Simulation summary

Formula	Space group	Theory	Calculated Eg [eV]
MgIn10SnTe12Se6	P1	HSE06	1.30
triclinic Lu₄Zr₃O₁₂	P-1, No. 2	HSE06	5.84
orthorhombic CaInGaO₄	Pnma, No. 62	HSE06	4.00
tetragonal MgInAlTe₄	I-4, No. 82	HSE06	2.18